[PET-OMat-S (machine-learned potential)] ilmenite-type LiNbO3 (R-3): elastic constant C44 = 15.51 GPa, VRH Poisson's ratio = 0.326, vL (polycrystal) = 5.354 km s⁻¹, transverse sound velocity vt of the polycrystalline aggregate = 2.720 km s⁻¹, Debye temperature from elastic wave velocities = 400.6 K [experiment: LiNbO3 (R3c): longitudinal speed of sound 6570 m/s, or 6.57 km/s, Debye temperature 560 K (calorimetric, approximate; same value from elastic constants); LiNbO3 (trigonal, R3c): Poisson's ratio 0.258 (single crystal, 293 K, Hill average of single-crystal constants, adiabatic, resonance), transverse speed of sound 3.777 km/s (single crystal, 293 K, Hill average of single-crystal constants, adiabatic, resonance)]
[PBEsol] AlGaO3 (R-3): elastic constant C44 = 99.43 GPa, highest phonon frequency at q = 0 for the cell used in the calculation = 703.3 1/cm, VRH Poisson's ratio = 0.282, vL (polycrystal) = 8.575 km s⁻¹, transverse sound velocity vt of the polycrystalline aggregate = 4.721 km s⁻¹, Debye temperature from elastic wave velocities = 749.3 K
[MACE-MPA-0 (machine-learned potential)] LaSi₂TaO₈ (I-4m2): elastic constant C44 = 54.83 GPa, VRH Poisson's ratio = 0.329, vL (polycrystal) = 6.857 km s⁻¹, transverse sound velocity vt of the polycrystalline aggregate = 3.458 km s⁻¹, Debye temperature from elastic wave velocities = 502.8 K
[SevenNet-l3i5+D3(BJ) (machine-learned potential)] MnBi₂Se₂Te₂ (R-3m): elastic constant C44 = 24.62 GPa, VRH Poisson's ratio = 0.306
[PBE] InGaAsBi (R3m) (remark: doubtful): elastic constant C44 = 19.15 GPa, VRH Poisson's ratio = 0.286, vL (polycrystal) = 3.354 km s⁻¹, transverse sound velocity vt of the polycrystalline aggregate = 1.835 km s⁻¹, Debye temperature from elastic wave velocities = 193.3 K
[PBEsol] Ba₂CaWO₆ (I4/m): elastic constant C44 = 21.11 GPa, VRH Poisson's ratio = 0.341, vL (polycrystal) = 5.170 km s⁻¹, transverse sound velocity vt of the polycrystalline aggregate = 2.538 km s⁻¹, Debye temperature from elastic wave velocities = 347.6 K
[PET-OMat-S (machine-learned potential)] ZnSiN₂ (P3m1): elastic constant C44 = 74.75 GPa
[SevenNet-0 (machine-learned potential)] Sc₂ZnSnO₆ (R3): elastic constant C44 = 50.92 GPa
[PET-OMat-S (machine-learned potential)] PbSi₂Ge₂C₅ (R3m): elastic constant C44 = 119.6 GPa, highest phonon frequency at q = 0 for the cell used in the calculation = 836.9 1/cm, ΔE_mix vs. R3m PbSi₄C₅ and R3m PbGe₄C₅ = 18.61 meV atom⁻¹
[PET-MAD-S 1.6+D3(BJ) (machine-learned potential)] InGaSe₂ (P6₃mc): elastic constant C44 = 8.74 GPa
[PET-OMAD-S (machine-learned potential)] Au₂CuSn₃ (P-3m1): elastic constant C44 = 31.97 GPa
[PET-OMAD-S (machine-learned potential)] Mg₄Sn₃SiN₈ (R3m): elastic constant C44 = 51.05 GPa, highest phonon frequency at q = 0 for the cell used in the calculation = 851.8 1/cm, ΔE_mix vs. R3m MgSnN₂ and R3m MgSiN₂ = 13.92 meV atom⁻¹, VRH Poisson's ratio = 0.289, vL (polycrystal) = 6.742 km s⁻¹, transverse sound velocity vt of the polycrystalline aggregate = 3.672 km s⁻¹